DFT results

Task: estimate the r2SCAN result for LiCaCoH6 (space group F-43m).
Answer: V/N 8.5 Å^3/atom

Task: estimate the HSE12s result for ZnCu2Cl4 (space group I-42m) (at 16 gigapascals).
Answer: calculated electronic band gap 3.83 eV